## Ti3Ru (space group Immm)
LDA (VWN) results
calculated band gap: 0.00 eV

## Mg4S3O5 (space group R3)
DFT (r2SCAN) results
density: 2.986 g/cm³
mean distance to the nearest neighbour: 1.809 Å
lattice constant a: 7.513 Å
lattice constant c: 9.329 Å
mean distance from O to its nearest neighbour: 1.640 Å
mean distance from S to its nearest neighbour: 1.716 Å

## RbNiH (space group Cmcm)
r2SCAN+rVV10 results
spin polarisation near the Fermi level: -37.88 %
largest spin moment on one atom: 0.299 μB

## Ba2HgSOBr2 (space group Cm)
HISS+SOC results
volume: 31.1 Å³/atom

## Ba2Y2LiAg3 (space group I4mm), -0.5% uniaxial strain along [001]
DFT (PBEsol) results
lowest optical phonon at the zone centre (negative if imaginary): 45.72 cm⁻¹

## Ta2VCo2Ni (space group C2/m)
DFT (PBEsol) results
remark: without LO-TO splitting
highest zone-center phonon frequency: 364 cm-1

## Ta3AsP2 (space group P-6m2)
DFT (r2SCAN) results
density of states within about 0.2 eV of the Fermi level: 0.149 states/eV per atom
Drude plasma energy (mean over directions): 2.083 eV
Drude plasma energy (in the basal plane): 1.903 eV
Drude plasma energy (along c): 2.403 eV
resistivity times mean free path, ρλ (mean over directions): 52.53 10⁻¹⁶ Ω m²
resistivity times mean free path, ρλ (in the basal plane): 62.38 10⁻¹⁶ Ω m²

## MgHfZrPd (space group P4mm)
DFT (PBEsol) results
remark: doubtful: it relaxed to a cell whose proportions differ from the given one's by over 8%
density of states within about 0.4 eV of the Fermi level: 0.591 states/eV per atom

## MnOs2Al3 (space group Cmmm)
DFT (PBEsol) results
density of states within about 0.4 eV of the Fermi level: 0.541 states/eV per atom
shear modulus (Hill average): 105.7 GPa
Young's modulus (Hill average): 269.3 GPa
highest zone-centre vibration of the computed cell: 391.2 cm⁻¹
largest spin moment on one atom: 2.849 μB
Poisson's ratio (Hill average): 0.274

## Ti2CuB2 (space group P4/mbm)
optB86b-vdW results
volume: 10.7 Å³/atom

## Ir2RhAg (space group Pmm2)
hybrid DFT (HSE06) results
calculated band gap: 0.00 eV

## Co3Al (space group Fm-3m)
r2SCAN+SOC results
density of states within about 0.2 eV of the Fermi level: 0.768 states/eV per atom
largest spin moment on one atom: 2.022 μB
largest orbital moment on one atom, in size: 0.094 μB

## ScInZnSe3 (space group Cmcm), +2% biaxial strain parallel to (010)
DFT (PBEsol) results
volume: 23.9 Å³/atom

## NbPtGa (space group F-43m)
TASK results
remark: doubtful
hole mass (harmonic mean over directions): 0.345 m_e

## Mg3Cu2 (space group P-3m1)
DFT (PBEsol) results
formation energy: 0.00 eV/atom

## ordered Mo0.25W0.75N (space group Amm2)
HSE03+SOC results
calculated band gap: 0.00 eV

## CsI2 (space group C2/m)
DFT (r2SCAN) results
density: 3.841 g/cm³
mean distance to the nearest neighbour: 3.345 Å
lattice constant a: 7.375 Å
lattice constant b: 7.373 Å
lattice constant c: 12.84 Å
β of the conventional cell: 106.6 °

## ZrTa2Rh9 (space group P-3m1)
BEEF-vdW results
density of states within about 0.4 eV of the Fermi level: 0.756 states/eV per atom

## In4Al3P6Sb (space group Cm), +4.5% shear strain between [001] and [010]
PET-OMAD-S (machine-learned potential) results
lowest optical phonon at the zone centre (negative if imaginary): 48.61 cm⁻¹

## SnSTe (space group P-6m2)
hybrid DFT (HSE06) results
density of states within about 0.2 eV of the Fermi level: 0.496 states/eV per atom

## VRuNi2 (space group P4/mmm)
DFT (PBEsol) results
volume: 11.6 Å³/atom

## ordered PbGe0.5Si0.5Te4 (space group C2/m)
DFT (PBEsol) results
remark: without LO-TO splitting
highest zone-center phonon frequency: 257 cm-1

## ordered Mg2In0.5Ga0.5BiN4 (space group Pm)
optB88-vdW results
mean electron effective mass: 0.09 m_e

## ZrNbV4 (space group F-43m)
hybrid DFT (HSE06) results
volume: 15.5 Å³/atom